DFT results

Task: estimate the ωB97M-V/SMD//B3LYP-D4 with 12 explicit outer waters plus a DLPNO-CCSD(T) correction found without them result for the aqueous equilibrium [TeOF(OH)4]⁻ ⇌ [TeO2F(OH)3]²⁻ + H⁺ (remark: the same calculation in ωB97M-V/SMD missed its lab check; the method's mean absolute error on like measurements is 1.9 log units).
Answer: −log Ka at 25 °C 8.2

Q: What does RPBE//rev-vdW-DF2 give for ZrSi2 (Cmcm)?
A: The ΔHf(298 K), harmonic approximation is -0.635 eV/atom.

Task: estimate the harmonic transition-state theory on rev-vdW-DF2 result for *AlH2 → *AlH + *H on the Al/Ni-terminated NiAl(110) facet (remark: this method missed its lab check on barriers).
Answer: log10 k_fwd (s⁻¹) at 200 °C 12.4, log10 k_fwd (s⁻¹) at 300 °C 12.5, log10 k_fwd (s⁻¹) at 400 °C 12.6 and log₁₀(k_−1/s⁻¹), reverse step, per site with θ = 1 for each reacting adsorbate, T = 300 °C 11.5

Q: What does ωB97M-V//ωB97X-D3(BJ) give for gaseous V(OH) (name: hydroxovanadium)?
A: The multiplicity of the most stable spin state is 5.

Task: estimate the transition-state theory on optB88-vdW//r²SCAN+rVV10 result for the reaction MoCp2H2 → MoH(C5H5)2* + H* (MoCp2H2 = bis(cyclopentadienyl)dihydridomolybdenum) on bare Mo(110) (1.12 nm² cell, gas at 10 Pa) (remark: r2SCAN+rVV10 missed its lab check on sticking probabilities; a lower path may exist; the saddle may be that of another motion).
Answer: log10 of the reaction probability per impingement at T = 250 °C 0.0

Task: estimate the r²SCAN result for a Ru_C center in C (Fd-3m, cubic) (net spin 0 μB at charge 0 and 1 μB at charge -1) (remark: one charge would lose its carrier to a band; such energies were too low in their lab check).
Answer: vertical optical ionization energy, electron to the conduction band, initial charge state -1 0.27 eV and Eem^vert (h⁺ capture, initial q = -1) 4.09 eV

Q: What does ωB97M-V//ωB97X-D3(BJ) give for the gas-phase dissociative electron attachment e⁻ + TaOCl2 → TaCl2⁻ + O (remark: not checked against measurements; a ground state's spin is unsure)?
A: The thermochemical threshold Eth(0 K) is 6.34 eV.

Q: What does LAK on r²SCAN geometries give for a Ga atom (bonded to 5 O; 3.61 Å from the defect) at interstitial H (charge -1; as a hydroxyl; nearest metals Zn at 2.4 Å, Zn at 2.5 Å, Zn at 2.6 Å, In at 3.3 Å and Ga at 3.4 Å) in reduced-density amorphous InGaZnO4 (ρ = 5.53 g cm⁻³) (remark: such values missed their lab check; a learned potential made the glass; it may ionize in a larger cell; metals trap two of the electrons, and in HSE06 such forms are almost never as stable as charge +1; includes a lasting rearrangement of the glass; the sign means little, as η is near 1)?
A: The ⁷¹Ga quadrupole coupling constant (C_Q) is 18.4 MHz.

Task: estimate the transition-state theory on optB88-vdW//r²SCAN+rVV10 result for the reaction [CH3S]* + Ru(EtCp)2 → EtCp* + [CH3S]Ru(EtCp)* (Ru(EtCp)2 = bis(ethylcyclopentadienyl)ruthenium) at a full inhibitor layer of methanethiol (bound by MeSH → CH3S* + ½ H2; 6.1 per nm²) on bare Cu(111) slab (1.48 nm² cell, gas at 10 Pa) (remark: not checked against measurements; a lower path may exist; a product has no bond to the surface, and might desorb; from a constrained structure, not a true saddle; the product can fall back, so it assumes a further step that takes 1 s; the separated products may be too high; with estimated vibrations).
Answer: log10 of the site-normalized net reaction rate in s⁻¹ at 150 °C, with competing channels neglected -19.6, log10 of the site-normalized net reaction rate in s⁻¹ at 250 °C, with competing channels neglected -18.4 and log10 of the site-normalized net reaction rate in s⁻¹ at 350 °C, with competing channels neglected -17.4

Task: estimate the r²SCAN on r²SCAN+rVV10 geometries result for a Si atom (bonded to N and 3 C; one of 2 alike) of intact adsorbed SiMe3(NHSiMe3) on (2×2)-O/Ru(0001) (0.25 ML, hcp hollow) (coverage 0.99 per nm²).
Answer: ground-state Bader charge of Si 2.87 e

Q: What does RPBE on rescaled rev-vdW-DF2 geometries give for P in place of one Al atom 4.3 Å below the Al/Rh-terminated RhAl(110) surface (remark: the same calculation in rev-vdW-DF2 missed its lab check on pure metals)?
A: The substitution energy of P for Al (P referenced to gas-phase PH3 minus 3/2 H2, Al to solid Al) is 2.24 eV.

Task: estimate the PBEsol result for Si segregated at the Σ9 (221)[1-10] symmetric tilt grain boundary in fcc Ir (one solute atom per 0.89 nm²) (remark: only its sign in r2SCAN was checked against measurements).
Answer: Rice-Wang ΔW_sep per solute, most favorable free-surface site on either side of the fracture (< 0 embrittling) -1.08 eV

Q: What does transition-state theory with Eckart tunneling on ωB97M-V//ωB97X-D3(BJ) give for the gas-phase reaction HfCpCl3 + cyclo[OSiH2OSiH2OSiH2] → Hf(OSiH2OSiH2OSiH2(cyclo[CHCHCHCHCH]))Cl3 (second reactant: a molecular model of a siloxane ring of three Si; surface modeled: silica) (remark: not checked against measurements)?
A: The log₁₀ reaction probability per collision (100 °C, high-pressure limit) is -32.4, the log₁₀ reaction probability per collision (200 °C, high-pressure limit) is -27.0, the log₁₀ reaction probability per collision (300 °C, high-pressure limit) is -23.4 and the log₁₀ reaction probability per collision (400 °C, high-pressure limit) is -20.8.

Q: What does harmonic transition-state theory on rev-vdW-DF2 give for the reaction MoI4* + SiCl3* → MoI3* + SiCl3I* on Si-terminated Mo3Si(110) (remark: this method missed its lab check on barriers; an adsorbed state has a lower form, perhaps behind a barrier; a lower minimum than the products' lies just after the saddle)?
A: The log₁₀(k_−1/s⁻¹), reverse step, per site with θ = 1 for each reacting adsorbate, T = 300 °C is 10.8.

Q: What does scalar-relativistic LDA give for a single gas-phase pair of neutral B and Ni atoms (lowest electronic state found, relative to the separate atoms) (remark: not checked against measurements)?
A: The pair interaction energy at an interatomic distance of 0.8 Å is 44.34 eV, the pair interaction energy at an interatomic distance of 0.9 Å is 23.18 eV, the pair interaction energy at an interatomic distance of 1 Å is 11.31 eV, the pair interaction energy at an interatomic distance of 1.1 Å is 4.279 eV, the pair interaction energy at an interatomic distance of 1.2 Å is -0.021 eV and the pair interaction energy at an interatomic distance of 1.3 Å is -2.643 eV.

Q: What does PBE0-D3(BJ)//ωB97X-D3(BJ) give for the bimolecular gas-phase abstraction step OH + Al(C2H5)3 → H2O + Al(CH3CH)(C2H5)2?
A: The ΔH_rxn at 298 K is -105.4 kJ mol⁻¹.

Q: What does detailed balance with unit sticking on optB88-vdW//rev-vdW-DF2 give for SiH3N(C(CH3)(NCH3))(CH3) adsorbed on Si-terminated IrSi(011) (axes b < a < c) (remark: the same calculation in rev-vdW-DF2 missed its lab check on binding energies; some starts fell apart, so it may be short-lived)?
A: The log10 k_des (s⁻¹) at 200 °C is 0.3, the log10 k_des (s⁻¹) at 300 °C is 3.5 and the log10 k_des (s⁻¹) at 400 °C is 5.7.

Task: estimate the r²SCAN+rVV10 result for an inhibitor layer of acetylacetone (enol) (bound by Hacac + H* → C5H7O2* + H2) on dimerized Si(100)-(2×1) surface saturated with one H atom per dimer atom (1.18 nm² cell) (remark: this method missed its lab check on layers' densities and losses; this layer may not form).
Answer: coverage at saturation, defined by site exhaustion or by further molecules gaining over 0.5 eV less than the first 3.4 molecules per nm²

Task: estimate the HSE06 on r²SCAN geometries result for an In atom (bonded to 6 O; 3.64 Å from the defect) at an O vacancy holding one H (charge +1; as H on metal; the missing O was bonded to 1 In and 3 Zn; nearest metals Zn at 1.9 Å, Zn at 2.0 Å, Zn at 2.1 Å, Zn at 2.7 Å and In at 3.0 Å) in amorphous InZnO_x (In/Zn = 1/1) (remark: such values missed their lab check, which had only other elements; a learned potential made the glass; includes a lasting rearrangement of the glass).
Answer: ¹¹⁵In nuclear quadrupole coupling constant (C_Q) -135 MHz

Q: What does transition-state theory on optB88-vdW//r²SCAN+rVV10 give for the reaction OH* + FC6H4NH2 → C6H5FN* + H2O on amorphous Al2O3 with 7.2 OH per nm² (1.11 nm² cell, gas at 10 Pa) (remark: r2SCAN+rVV10 missed its lab check on sticking probabilities; one patch of a glass that a learned potential made; the slab has a lower form)?
A: The Arrhenius activation energy Ea with the adsorbed state as initial state, T = 250 °C is 1.40 eV, the log10 of the rate constant from the adsorbed state in s⁻¹ at 250 °C is -1.1, the log10 of the reverse rate constant in s⁻¹ at 250 °C is 8.4 and the log10 of the reaction probability per impingement at T = 250 °C is -6.2.

Q: What does ωB97M-V//ωB97X-D3(BJ) give for the gas-phase dissociative ionization e⁻ + MnH(CO)3 → Mn(CO)3 + H⁺ + 2 e⁻ (remark: not checked against measurements; a ground state's spin is unsure)?
A: The thermochemical threshold Eth(0 K) is 16.04 eV.

Task: estimate the DD-PBE0 on HSE06 geometries result for a H_i center in β-Si3N4 (charge 0, spin 1/2, about C3h symmetry, nucleus: Si with 4 N at 1.73 to 1.74 Å, 3.06 Å from the atom with the most spin, mean of 6 alike) (remark: this charge is never the stable one; the isotropic part lacks core polarization).
Answer: Fermi-contact hyperfine coupling a for silicon-29 -0.24 MHz and silicon-29 dipolar hyperfine coupling constant (A∥ − A_iso)/2 -0.61 MHz

Q: What does optB86b-vdW on r²SCAN geometries give for a Zn_Ni center in NiSi (Pnma, orthorhombic) (rich limits set by the pure elements or spontaneous vacancies, ignoring other compounds) (remark: not checked against measurements)?
A: The Zn impurity formation energy in the Ni-rich limit, referenced to bulk Zn is 2.22 eV and the Zn impurity formation energy in the Si-rich limit, referenced to bulk Zn is 1.24 eV.

Task: estimate the scalar-relativistic LDA result for an isolated pair of neutral Li and Fe atoms (lowest electronic state found, relative to the separate atoms) (remark: not checked against measurements).
Answer: pair interaction energy at an interatomic distance of 0.07 Å 9735.5 eV, pair interaction energy at an interatomic distance of 0.1 Å 5730.2 eV, pair interaction energy at an interatomic distance of 0.125 Å 4023.3 eV, pair interaction energy at an interatomic distance of 0.15 Å 2964.4 eV, pair interaction energy at an interatomic distance of 0.2 Å 1740.5 eV and pair interaction energy at an interatomic distance of 0.25 Å 1082.6 eV

Task: estimate the r²SCAN+rVV10 result for one Pt atom on free-standing monolayer 1H-MoS2 with O in place of one S of the upper face (remark: this method missed its lab check).
Answer: −ΔE_ads at the most stable site, relative to the free atom 3.12 eV, transition-state energy relative to the isolated atom, for passage through the sheet 1.79 eV, energy of the Pt atom at its global minimum site, bulk Pt as reference 2.99 eV, formation energy of the pass-through transition state, referenced to bulk Pt 7.90 eV, lowest-energy-site energy with respect to an adatom on the pristine monolayer 0.00 eV and energy relative to an adatom on the pristine sheet at the transition state for passing through 4.91 eV

Q: What does r²SCAN give for an O atom (bonded to 2 In and 1 Ga; 3.88 Å from the defect) at an O vacancy (charge +2; the missing O was bonded to 2 In and 1 Ga; nearest metals In at 2.4 Å, In at 2.5 Å, Ga at 3.0 Å, In at 3.2 Å and Ga at 3.4 Å) in amorphous InGaO_x (In/Ga = 3/1) (remark: not checked against measurements; a learned potential made the glass; without the cell's charged background, about 0.2 eV higher per unit of positive charge; with the core hole its sign may differ)?
A: The initial-state oxygen 1s core-electron binding energy minus its mean value in the film without defects is -0.22 eV and the change in the atom's initial-state O 1s binding energy on introducing the defect is 0.11 eV.

Q: What does r²SCAN on r²SCAN+rVV10 geometries give for a C atom (in C7H12HfNO; bonded to H, 2 C and Hf; one of 5 alike) of the adsorbed product of the step O-Hf(C5H5)(NMe2)2* + H2O → O-Hf(C5H5)(NMe2)(OH)* + HNMe2 (earlier: HfCp(NMe2)3 binds at O-H and loses NMe2 as HNMe2) on hydroxylated (-111) face of monoclinic-phase HfO2 bearing 2.3 terminal and 2.3 bridging OH groups per square nanometer (coverage 0.76 per nm²) (remark: the product may have lower forms)?
A: The ground-state Bader charge of C is -0.16 e, the Bader charge of C with the core hole (hole charge included) is -1.28 e, the Bader electrons gained by the adsorbate upon core-hole creation (overestimates the charge transfer) is 0.19 and the spread of initial-state C 1s binding-energy shifts over like sites (maximum minus minimum) is 0.09 eV.

Task: estimate the PBEsol ΔSCF on HSE06 geometries result for an O atom (bonded to 3 Hf at 2.01 to 2.16 Å; 4.6 Å into the amorphous HfO2 from the SiO2/HfO2 interface nearest the channel's upper face) in a stack of Al-doped HfO2/SiO2 bilayer on the Si(001) substrate (remark: atoms' shifts narrowly missed their lab check; one small model of the interface; a final state kept from drawing electrons into an empty level; includes this model's interface dipole).
Answer: ΔEB(O 1s) relative to the average inside the amorphous SiO2 on the upper channel face -0.99 eV, initial-state O 1s CLS vs. the mean line inside a-SiO2 on the upper channel face 0.41 eV and screening contribution to the O 1s binding-energy shift, referenced to the average inside the amorphous SiO2 on top of the channel -1.40 eV

Q: What does r²SCAN+rVV10 give for one Pd atom on free-standing single-layer h-BN with one missing B atom, under 4% biaxial tensile strain (where it lands)?
A: The QB(Pd) is 0.82 e, the site-projected moment of Pd (Hirshfeld scheme) is 0.50 μB, the total spin moment M_tot is 1 μB and the d_min(Pd–N) is 1.91 Å.

Task: estimate the ωB97M-V//ωB97X-D3(BJ) result for the gas-phase dissociation Sn(GeH3)Cl3⁺ → SnCl3⁺ + GeH3 (remark: not checked against measurements).
Answer: ΔE of dissociation at 0 K 1.49 eV

Task: estimate the scalar-relativistic r²SCAN result for a single gas-phase pair of neutral N and Tc atoms (lowest electronic state found).
Answer: E(HOMO) at a distance of 0.45 Å -4.36 eV, E(HOMO) at a distance of 0.5 Å -4.17 eV, E(HOMO) at a distance of 0.6 Å -3.76 eV, E(HOMO) at a distance of 0.7 Å -3.14 eV, E(HOMO) at a distance of 0.8 Å -2.38 eV and E(HOMO) at a distance of 0.9 Å -2.12 eV

Q: What does r²SCAN give for a Ga atom (neighbours O at 1.80, 1.90 and 1.91 Å; H at 1.92 Å; nearest metal Ga at 2.77 Å; 1.62 Å from the defect) with the most spin in its sphere at an O vacancy holding one H (charge 0; as H on metal; the missing O was bonded to 4 Ga; nearest metals Ga at 1.6 Å, Ga at 2.0 Å, Ga at 2.2 Å, Ga at 2.2 Å and Ga at 3.3 Å) in non-crystalline Ga2O3 (remark: a learned potential made the glass; it may ionize in a larger cell; this form is never the stable one in HSE06)?
A: The s-orbital spin population in the atom's PAW sphere is 0.099 electrons, the p component of the local spin magnetization in the PAW sphere is 0.086 electrons and the atomic d spin population ρd within the PAW radius is 0.006 electrons.